At the ωB97X-D3(BJ) level, the reactant complex of the gas-phase oxygen transfer MoI4 + N2O → MoOI4 + N2 (spin multiplicity 3) shows a d(N–O) for the bond broken by the reaction of 1.18 Å, a bond order (Mayer) of the N–O bond broken on going from reactants to products of 1.66, a Mo–O distance (bond formed in the reaction) of 3.47 Å and a Mo-O Mayer bond order (bond formed by the reaction) of 0.03.
According to HSE06 on r2SCAN geometries, the threading edge (a-type) dislocation in indium(III) nitride (InN) [P6<sub>3</sub>mc] (Burgers vector 1/3⟨11-20⟩, line along [0001], glide plane (1-100), core structure: 5/7 ring, dipole array with cores 19 Å apart) (remark: not checked against measurements; the cell has little or no gap, so it may not be converged; an electronic state is unsure) has an E/L (core + elastic) of 1.665 eV/Å.